| Formula | Space group | Case | Theory | Remark | Result |
|---|---|---|---|---|---|
| amorphous In-Ga-Zn-O (In:Ga:Zn = 1:3:2) | - | O atom (of a hydroxyl; neighbours Zn at 1.99 Å (which has 4 O), Ga at 2.10 Å (5 O); H at 0.981 Å; 0.98 Å from the defect) at interstitial H (charge -1; as a hydroxyl; nearest metals Zn at 2.3 Å, Ga at 2.4 Å, Ga at 2.4 Å, In at 2.8 Å and In at 3.2 Å) | LAK on r2SCAN geometries | such values missed their lab check; a learned potential made the glass; metals trap two of the electrons, and in HSE06 such forms are almost never as stable as charge +1; includes a lasting rearrangement of the glass | C_Q(¹⁷O) -5.39 MHz; η (EFG) 0.67 |
| Si | Fd-3m | V on Si's site at the Lomer edge dislocation, Burgers vector 1/2⟨110⟩, line along ⟨110⟩, glide plane (001), core structure: 5/7 ring, one defect per 15.4 Å of line | HSE06 on r2SCAN geometries | the same calculation in r2SCAN missed its lab check; the crystal between the cell's cores is strongly sheared | defect–dislocation interaction energy at defect charge q = -1, with attraction counted as positive 1.30 eV; defect–dislocation interaction energy at defect charge q = 0, with attraction counted as positive 1.23 eV |
| bare C54-TiSi2(001) | - | N atom (in C8H24N4Ta; bonded to 2 C and Ta, and to Ti of the surface; one of 2 alike) of reacted Ta(NMe2)5 (split into C8H24N4Ta (on Si and Ti) and C2H6N (on Ti)), coverage 0.64 per nm² | PBEsol ΔSCF on r2SCAN+rVV10 geometries | not checked against measurements; the thin slab distorts; the surface is metastable, as it has a lower form; other products may be lower | ΔBE(N 1s) vs. the mean BE of inequivalent N atoms bonded to 2 C and Ta in Ta(NMe2)5(g), after adding the work function Φ of the adsorbate-free surface -0.76 eV |
| the aqueous oxidation of the Si-Si bond of Si(SiH3)(OH)2-SiH3 (a cluster model of silicon) by peracetic acid | - | 3 further explicit waters, etchant at 1 mol/L, an alternative to the lowest path found, multistep oxidation | ωB97M-V/SMD//B3LYP-D4 | this method missed its lab check; rough, as a constrained structure stands in for a saddle | overall free-energy barrier ΔG‡ (25 °C, largest climb from the reactants or any earlier minimum) 81.9 kJ mol⁻¹ |
| hydroxylated m-HfO2(-111) slab with 2.3 singly coordinated and 2.3 bridge-bonded OH groups per nm² of surface | - | Cl atom (bonded to Ti, and to Hf of the surface; one of 2 alike) of intact adsorbed TiCl4, coverage 0.76 × 10¹⁴ cm⁻² | r2SCAN ΔSCF on r2SCAN+rVV10 geometries | not checked against measurements; a bond of the surface opens | chemical shift ΔEb of the chlorine 2p3/2 binding energy relative to chlorine bonded to titanium in TiCl4 vapour -2.15 eV; ΔBE_initial(Cl 2p3/2) vs. Cl bonded to Ti in TiCl4(g) -1.02 eV; final-state component ΔE_final of the Cl 2p3/2 shift from Cl bonded to Ti in TiCl4 gas -1.13 eV |
| silicon dangling bond with three carbon back bonds near the interface between SiO2 and the polar surfaces of 4H-SiC | - | 0.8 Å into the 4H-SiC from interface 1, the Si face, (0001), of 4H-SiC against SiO2, total charge 0, reaction: Si• + HF → Si-F + H | LC-ωPBE | one path at one site in one model; the released atom ends up bonded, not free; more than one step, with one saddle converged; not checked against measurements | energy at the top of the minimum-energy path relative to the unreacted neutral dangling bond and isolated HF 1.17 eV |
| e + LuCl2 → Cl + LuCl+ + 2e (dissociative ionization, gas phase) | - | - | CCSD(T)//ωB97X-D3(BJ) | not checked against measurements | thermochemical onset at 0 K 11.46 eV |
| IrAl | Pm-3m | slip by 1/2[11-1] on (112) | r2SCAN | - | slip vector magnitude 2.593 Å |
| AlMeCl2 adsorbed on bare cubic TaN(100), distorted | - | not dissociated, surface concentration 0.65E14 cm-2 | r2SCAN+rVV10 | the thin slab distorts; the surface is metastable, as it has a lower form | distortion energy of the surface on adsorption 0.45 eV; energy cost of distorting the adsorbate from its free geometry to its adsorbed geometry 0.88 eV; adsorbate-surface interaction energy E_int at the adsorbed geometry -4.53 eV; dispersion component of the adsorption energy from the nonlocal correlation functional -0.46 eV |
| Si3N4 with an overlayer of SiO2 | - | N atom (bonded to 3 Si at 1.70 to 1.82 Å; 5.8 Å into the amorphous Si3N4 from the interface) in a stack | r2SCAN ΔSCF on HSE06 geometries | atoms' shifts narrowly missed their lab check; one small model of the interface | N 1s chemical shift from the average binding energy in the bulk-like region of the amorphous Si3N4 0.35 eV |
| cubic BN | - | Ti_B center, charge +1, atom: N with 4 B at 1.57 Å, 3.0 Å from the defect | r2SCAN | - | ground-state q_Bader(N) -2.19 e; change in N Bader charge relative to the perfect crystal 0.00 e |
| alpha-quartz SiO2 | P3221 | Sc on Si's site, charge 0, spin 1/2, about C1 symmetry, nucleus: O with 1 Si at 1.59 Å and 1 Sc at 1.91 Å, 2.94 Å from the atom with the most spin | PBEsol on HSE06 geometries | HSE06, which gave the structure, may spread the hole too far; the sign means little, as η is near 1 | quadrupolar coupling constant χ of oxygen-17 2.64 MHz |
| trigonal Nb2N | P-31m, #162 | silver diffusion via vacancies, occupying the Nb lattice site, associated with a missing Nb atom | PBEsol on r2SCAN geometries | the same calculation in r2SCAN missed its lab check | activation energy of diffusion at a fixed vacancy concentration 3.04 eV |
| F on O's site in amorphous InGaZnO4 | - | at an O site originally bonded to Ga at 1.86 Å, Ga at 1.90 Å, Zn at 2.06 Å, In at 2.29 Å | r2SCAN | a learned potential made the glass; not checked against measurements; one site in one model | reaction energy ΔE for V_O (charge 0) + ½F2 → filled site (charge +1) with EF at the conduction band minimum (negative if favourable) -4.88 eV; reaction energy ΔE for V_O (charge +2) + ½F2 → filled site (charge +1) with EF at the conduction band minimum (negative if favourable) -4.06 eV |
| short-circuited metal-ferroelectric-metal capacitor of P4mm PbZr0.5Ti0.5O3(001) with SrO-terminated SrIrO3(001) as the metal | - | 17 cation planes thick, ending in (Zr,Ti)O2, ordered alloy, cubic perovskite SrIrO3 strained to fit the film, abrupt single-domain model | r2SCAN+rVV10 | not checked against measurements; sensitive to spin; a band edge is near the Fermi level in r2SCAN+rVV10, so carriers may spill into the film | dielectric displacement at the film centre 63.2 μC/cm² |
| single Ru adatom on Co(0001) with Mg in a quarter of its top layer | - | - | RPBE | the added element's arrangement is assumed | nearest-neighbor Co distance at the saddle point of the minimum-barrier hop 2.22 Å; hTS of the easiest hop (zero at the clean surface's outermost atom) 1.08 Å; Bader charge at the saddle point of the lowest-barrier hop -0.74 e; magnitude of the Hirshfeld atomic spin population N↑ − N↓ of the adatom at the easiest hop's saddle point 1.79 μB |
| AlN(0001), with NH2 on three in four of the top Al atoms and NH3 on the rest | - | reaction N-H* + Ru(C6H6)(chd) → N-Ru(C6H6)(chd·H)* (Ru(C6H6)(chd) = (benzene)(1,3-cyclohexadiene)ruthenium), 1.00 nm² cell | HSE06-D3(BJ)//r2SCAN+rVV10 | r2SCAN+rVV10 missed its lab check on barriers; a lower path may exist; the polar slab has an unscreened field | transition-state energy relative to the adsorbed state 2.47 eV; ETS − E(separated reactants) 1.80 eV |
| volume diffusion of Au in fcc Cu | - | - | r2SCAN | this method missed its lab check | Em of the substitutional Au–Cu vacancy pair 0.81 eV |
| vanadium substitutional V_Pt in free-standing ML 1T-PtSe2 | - | - | rev-vdW-DF2 | not checked against measurements | formation energy when neutral (from bcc V and fcc Pt) -0.32 eV |
| wurtzite InN | P63mc, #186 | Mo_In center, Δμi = 0 for all elements, relative to the elemental phases | r2SCAN with HSE06 band edges | an unsure finite-size correction; not checked against measurements | E_form (EF at midgap) -3.06 eV; thermodynamically stable charge state at EF = E_VBM + Eg/2 3 e |
| Si0.5Ge0.5(100)-(2×1), with one H on each dimer atom | - | surface Si atom (bonded to H, Si and Ge, and to O of the adsorbate; level with the adsorbate-free surface's top heavy atom) beside reacted Hf(OMe)4 (inserted into a surface Ge-Si bond), coverage 0.82 per nm² | PBEsol ΔSCF on r2SCAN+rVV10 geometries | its lab check passed, but had no case like this; one random arrangement of the alloy; other products may be lower | BE(Si 2p3/2) relative to E_vac of the surface prior to adsorption (single-line experimental calibration) 105.23 eV; XPS chemical shift of Si 2p3/2 from the substrate component 1.15 eV |
| amorphous Ga2O3 | - | Ga atom (neighbours O at 1.90, 1.92, 1.93, 2.00, 2.00 and 2.21 Å; nearest metal Ga at 2.87 Å; 4.72 Å from the defect) at an O vacancy (charge +1; the missing O was bonded to 3 Ga; nearest metals Ga at 1.8 Å, Ga at 1.9 Å, Ga at 2.2 Å, Ga at 3.4 Å and Ga at 3.5 Å) | r2SCAN | a learned potential made the glass; this form is never the stable one in HSE06 | s-orbital spin population in the atom's PAW sphere 0.002 electrons; atomic p spin population (PAW sphere) 0.002 electrons; local d spin magnetization in the PAW sphere 0.001 electrons |
| pre-abstraction complex for Pt(CH3)2(CO)2 + H → Pt(CH2)(CH3)(CO)2 + H2 (gas phase) | - | doublet spin state | PW6B95-D3(BJ)//ωB97X-D3(BJ) | not checked against measurements | relative enthalpy ΔH at 298 K (isolated reactants taken as zero) 0.2 kJ mol⁻¹ |
| a-TiO2 (4.1 OH/nm²) | - | reaction O-H* + HfCl4 → O-HfCl3* + HCl at a full inhibitor layer of pyridine (bound by pyridine + H* → C5H6N*; 1.4 per nm²), 1.46 nm² supercell, gas pressure 10 Pa | transition-state theory on ωB97M-V//r2SCAN+rVV10 | not checked against measurements; from a constrained structure, not a true saddle; includes a rearrangement of the surface; one patch of a glass that a learned potential made; the reference layer relaxed to a lower form; with estimated vibrations | Arrhenius activation energy Ea with the adsorbed state as initial state, T = 250 °C 0.57 eV; log10[k(250 °C)/s⁻¹] for the adsorbed precursor state reacting 7.6; lg of the reactive collision probability at the surface at 250 °C 0.0 |
| the gas-phase reaction B(vinyl)3 → BH(vinyl)2 + C2H2 | - | - | PBE0-D3(BJ) | not checked against measurements | reaction enthalpy at 298 K 211.1 kJ mol⁻¹; ΔS(298 K, 1 bar) for the reaction 148 J/(mol K) |
| aqueous cleavage of the Si-H bond of Si(OH)-H on an edge of a ten-atom cage cut from silicon and capped with H, as on a (100) face (a cluster model of silicon) by HF2⁻ | - | extra explicit waters: 3, etchant: 1 M, mechanism: associative | B3LYP-D4/C-PCM | this method missed its lab check | ΔG(lower → upper point) at T = 25 °C using the barrier-determining pair from ωB97M-V 93.5 kJ mol⁻¹ |
| an O vacancy holding one H in amorphous In-Zn oxide (In:Zn = 2:1) | - | charge +1, with H bonded to Zn at 1.76 Å, In at 1.84 Å, and 2.59 Å from the nearest O | r2SCAN | a learned potential made the glass; this method's wavenumbers just missed their lab check | highest harmonic vibrational frequency of H 1496 cm⁻¹; Bader charge of the hydrogen atom -0.42 e |
| antipolar Pbca phase of HfO2 with Ba substituted on 3.12% of the cation sites and 1.56% of the O sites vacant for charge compensation | - | in-plane cell vectors of the polar phase's (001) plane scaled by +3% biaxial strain, own orientation of lowest energy, one special quasi-random Hf31BaO63 cell | r2SCAN+rVV10 | - | average effective coordination number of Ba 7.4; mean interatomic distance from Ba to its bonded neighbors 2.656 Å; average effective coordination number of Hf 6.6; mean interatomic distance from Hf to its bonded neighbors 2.147 Å; average effective coordination number of O 3.3; mean interatomic distance from O to its bonded neighbors 2.145 Å |
| cyclo-[CH2CH2CH2CH2CH2] on Si-terminated NbSi2(10-12) | - | - | optB88-vdW//rev-vdW-DF2 | the same calculation in rev-vdW-DF2 missed its lab check on binding energies | adsorption free energy in the harmonic approximation at 200 °C and 10 Pa 0.61 eV; adsorption free energy in the harmonic approximation at 300 °C and 10 Pa 0.84 eV; adsorption free energy in the harmonic approximation at 400 °C and 10 Pa 1.07 eV |
| zinc blende BP | F-43m, #216 | W_B center, net charge -1 per defect, number density 1 x 10^20/cm^3, scattering by free charge carriers excluded | r2SCAN + T-matrix and Boltzmann transport | this method missed its lab check on dopants that give free carriers | ⟨τph-def⁻¹⟩ at 1.5 THz 1.8 ns⁻¹; ⟨τph-def⁻¹⟩ at 2 THz 8.9 ns⁻¹; ⟨τph-def⁻¹⟩ at 3 THz 600 ns⁻¹; ⟨τph-def⁻¹⟩ at 4 THz 190 ns⁻¹; ⟨τph-def⁻¹⟩ at 6 THz 83 ns⁻¹; ⟨τph-def⁻¹⟩ at 8 THz 160 ns⁻¹ |
| Mo(110)-(2×1) with 0.5 ML of O in threefold hollow sites | - | Cl atom (in Cl4Ta; bonded to Ta; one of 2 alike) of reacted TaCl5 (split into Cl4Ta (on Mo and O) and Cl (on Mo)), coverage 0.89 × 10¹⁴ cm⁻² | r2SCAN ΔSCF on r2SCAN+rVV10 geometries | its lab check passed, but had no case like this; other products may be lower | Cl 2p3/2 XPS peak position on a Fermi-referenced binding-energy scale calibrated with one measured line 198.40 eV |
| β-Si3N4(0001) with 6.0 × 10¹⁴ Cl/cm² and 6.0 × 10¹⁴ NH/cm² | - | etch step (*N)2(*NH)SiCl + HF(g) → (*N)2(*NH)SiF + HCl(g) (HF replacing Cl), 1.50 nm² surface cell | transition-state theory on HSE06-D3(BJ)//r2SCAN+rVV10 with a ωB97M-V cluster correction | r2SCAN+rVV10 missed its lab check on barriers | log10(r/s⁻¹) for barrier crossing per vacant site from the gas at 1 Torr and 25 °C -25.1; log10(r/s⁻¹) for barrier crossing per vacant site from the gas at 1 Torr and 250 °C -13.2; log10(r/s⁻¹) for barrier crossing per vacant site from the gas at 1 Torr and 600 °C -6.8; log10 of the elementary-step rate constant in s⁻¹ from the adsorbed state at T = 25 °C -18.5 |